DFT results

Q: What does HSE06 give for orthorhombic GeO8Ti3 (C222)?
A: The total (electronic + ionic) dielectric constant is 26.

Q: What does r2SCANh give for LaPaS4 (R-3m)?
A: The total (electronic + ionic) dielectric constant is 19.

Task: estimate the r2SCAN+U, with PBEsol+U's ε∞ result for Fe3(P2O7)2 (P21/c).
Answer: total (electronic + ionic) dielectric constant 9

Task: estimate the r2SCAN result for tetragonal CdN2Si (I-42d).
Answer: total (electronic + ionic) dielectric constant 11

Task: estimate the HSEsol result for tetragonal Ga2Te5 (I4/m).
Answer: total (electronic + ionic) dielectric constant 23

Task: estimate the r2SCANh result for tetragonal CaCdO2 (P4/mmm).
Answer: total (electronic + ionic) dielectric constant 16

Q: What does r2SCANh give for monoclinic Bi2O5Sr2 (P21/m)?
A: The total (electronic + ionic) dielectric constant is 9.

Q: What does r2SCANh give for triclinic Bi2O5S (P1)?
A: The total (electronic + ionic) dielectric constant is 34.

Q: What does HSE06 give for monoclinic MgO4Te (P21/c)?
A: The total (electronic + ionic) dielectric constant is 11.

Q: What does r2SCAN give for tetragonal Ba3Hf2O7 (I4/mmm)?
A: The total (electronic + ionic) dielectric constant is 30.

Task: estimate the HSEsol result for Al2SbAs (P-4m2).
Answer: total (electronic + ionic) dielectric constant 11

Task: estimate the r2SCAN+U, with HSE06's ε∞ result for β-Fe2Mo3O12.
Answer: total (electronic + ionic) dielectric constant 10

Task: estimate the r2SCAN result for tetragonal In2P4SnZn (I-42m).
Answer: total (electronic + ionic) dielectric constant 13

Q: What does PBE0 give for CsPbLaF6 (P3)?
A: The total (electronic + ionic) dielectric constant is 18.

Q: What does r2SCANh give for Cu2B2Se3S (C2)?
A: The total (electronic + ionic) dielectric constant is 9.

Q: What does r2SCANh give for monoclinic BaO13Ti6 (C2/m)?
A: The total (electronic + ionic) dielectric constant is 38.